Simulation summary

Calculations on BaHfBi<sub>2</sub> (space group R-3m) (ε<sub>biax</sub> = +1% in the (0001) plane) with HSE06 hybrid DFT yield a lowest optical phonon at the zone centre (negative if imaginary) of 69.88 cm⁻¹.

With DFT (PBEsol), we obtain for Hg3PbSe4 (space group P-43m) (remark: doubtful) a mean electronic relative permittivity of 10.80 and a long-wavelength refractive index (mean over directions) of 3.286.